* amorphous TiSi2O6, one HCl molecule, at one cell's bottleneck, in a ring of 3 Ti, 3 Si and 6 O atoms, centred 2.05 Å from the nearest atom of the undisturbed glass, closest contact H to O 2.16 Å: r²SCAN+rVV10 (remark: a learned potential made the glass; for the intact gas, which may also react with the glass) diffusion jump length λ 6.2 Å, maximum host-atom displacement between the endpoints of the migration step 0.2 Å, E_m of that single hop from its higher-energy site (coarser settings) 1.60 eV, E_m of that single hop from its lower-energy site (coarser settings) 1.93 eV